Calculated properties

Al in place of Hf at the 180° domain wall on (010) in polar orthorhombic (Pca21) Hf0.5Zr0.5O2, with the tetragonal pattern kept and the polar layers in register, cations ordered in planes that alternate along c, at -1% biaxial strain across the polar axis, charge -1, defect at (0, 0, 0) of the non-polar parent's cell, one defect per 53 Å² of wall, wall moving with oxygen staying in its cation tetrahedron
functional: LDA on r2SCAN+rVV10 geometries
remark: not checked against measurements; may be far too low, as this method favours a form midway through the step
domain-wall motion barrier without the defect, for the same wall area: 0.025 eV

N dopant on the O site at the 180° (010) domain wall in orthorhombic Pca2_1 Hf0.5Zr0.5O2, with the tetragonal pattern kept and the polar layers in register, cations ordered in planes that alternate along c, at -1% biaxial strain across the polar axis, charge -1, defect at (0.25, 0.75, 0.25) of the non-polar parent's cell, 3-fold O site, one defect per 53 Å² of wall, wall moving with oxygen staying in its cation tetrahedron
functional: r2SCAN on r2SCAN+rVV10 geometries
remark: not checked against measurements
domain-wall motion barrier without the defect, for the same wall area: 0.116 eV

Ta dopant on the Hf site at the 180° (100) domain wall in orthorhombic Pca2_1 HfO2, tetragonal mode flipped across the wall, polar layers aligned, charge state +1, fractional position (0, 0, 0) in the non-polar parent cell, 1 defect per 51 Å² of wall, O passing through the cation plane as the wall moves
functional: r2SCAN+rVV10
remark: not checked against measurements
domain-wall motion barrier without the defect, for the same wall area: 0.097 eV

nitrogen vacancy located in the (11-20) 180° domain wall of wurtzite-structure GaN, armchair polarity-inversion boundary, defect charge +1, one per 114 Å² of interface, migration without kinks or bulging
functional: r2SCAN on r2SCAN+rVV10 geometries
remark: not checked against measurements
domain-wall motion barrier without the defect, for the same wall area: 2.256 eV

Y dopant on the Hf site at the 180° (010) domain wall in orthorhombic Pca2_1 HfO2, with the tetragonal pattern reversed and the polar layers in register, which is locally Pbca, at -2% biaxial strain across the polar axis, charge -1, defect at (0, 0, 0) of the non-polar parent's cell, one defect per 52 Å² of wall, wall moving with oxygen crossing the cation plane
functional: LDA on r2SCAN+rVV10 geometries
remark: not checked against measurements
domain-wall motion barrier without the defect, for the same wall area: 0.775 eV

Mg dopant on the Hf site at the 180° (100) domain wall in orthorhombic Pca2_1 HfO2, tetragonal mode flipped across the wall, polar layers aligned, charge state -2, fractional position (0, 0, 0) in the non-polar parent cell, 1 defect per 51 Å² of wall, O passing through the cation plane as the wall moves
functional: HSE06 on r2SCAN+rVV10 geometries
remark: not checked against measurements
domain-wall motion barrier without the defect, for the same wall area: 0.097 eV

a vacancy of O at the head-to-tail 90° domain wall on (011) in polar orthorhombic (Pca21) Hf0.5Zr0.5O2, a twin that exchanges b and c, by the operation (a,c,b), cations ordered in planes that alternate along a, charge 0, defect at (0.25, 0.75, 0.75) of the non-polar parent's cell, 3-fold O site, one defect per 75 Å² of wall, wall moving with oxygen staying in its cation tetrahedron
functional: LDA on r2SCAN+rVV10 geometries
remark: not checked against measurements
domain-wall motion barrier without the defect, for the same wall area: 0.088 eV

Si dopant on the Hf site at the 180° (010) domain wall in orthorhombic Pca2_1 HfO2, tetragonal-preserving, in-register wall, -2% biaxial strain normal to the polar direction, q=0, defect at (0, 0, 0) in non-polar parent coordinates, wall area per defect 52 Å², wall migration with each O confined to its cation tetrahedron
functional: PBEsol on r2SCAN+rVV10 geometries
remark: not checked against measurements
domain-wall motion barrier without the defect, for the same wall area: 0.131 eV